Simulation summary

Task: estimate the r2SCAN and r2SCAN+rVV10 result for AgAlSiTe₄ (space group I4̄).
Answer: largest ωLO among the polar modes 369 cm^-1

Task: estimate the r2SCAN result for ZnPd3O6 (space group Cmmm).
Answer: largest ωLO among the polar modes 734 cm^-1

Q: What does r2SCAN give for La₂O₅Sn (space group Pnma)?
A: The largest ωLO among the polar modes is 660 cm^-1.

Q: What does r2SCAN give for O₂Pr₂S (space group P3̄m1)?
A: The largest ωLO among the polar modes is 527 cm^-1.

Q: What does r2SCAN and r2SCAN+rVV10 give for anti-K2NiF4-type Bi₂Ca₄O?
A: The largest ωLO among the polar modes is 374 cm^-1.

Q: What does PBEsol+U give for MgO₅V₂ (space group Cmcm)?
A: The largest ωLO among the polar modes is 1070 cm^-1.

Q: What does r2SCAN and r2SCAN+rVV10 give for Cd2P2Se6 (space group R-3)?
A: The largest ωLO among the polar modes is 448 cm^-1.

Task: estimate the r2SCAN result for Li₃NbO₄ (space group Pmn2₁).
Answer: largest ωLO among the polar modes 867 cm^-1

Task: estimate the r2SCAN and r2SCAN+rVV10 result for C4H3Cl4O4Rb (space group P-1).
Answer: largest ωLO among the polar modes 3134 cm^-1

Task: estimate the r2SCAN result for CsH₅N₂ (space group Pnma).
Answer: largest ωLO among the polar modes 3510 cm^-1

Q: What does r2SCAN and r2SCAN+rVV10 give for Ag₂HgSe₂SiTe₂ (space group C2)?
A: The largest ωLO among the polar modes is 424 cm^-1.

Q: What does r2SCAN and r2SCAN+rVV10 give for Cl₄GaNa (space group P2₁2₁2₁)?
A: The largest ωLO among the polar modes is 398 cm^-1.

Task: estimate the r2SCAN and r2SCAN+rVV10 result for Cl₆InNa₃ (space group P3̄1c).
Answer: largest ωLO among the polar modes 294 cm^-1

Q: What does r2SCAN give for Zn3BeSe4 (space group P-43m)?
A: The largest ωLO among the polar modes is 469 cm^-1.

Task: estimate the r2SCAN result for CuKO (space group I4/mmm).
Answer: largest ωLO among the polar modes 639 cm^-1

Q: What does r2SCAN and r2SCAN+rVV10 give for Bi₂Mg₂Sr (space group P3̄m1)?
A: The largest ωLO among the polar modes is 247 cm^-1.